Simulation summary

With r2SCAN+D4, we obtain for La3GeTe2 [P-3m1] a modulus of rigidity of 32 GPa and a Young's modulus of elasticity of 81 GPa.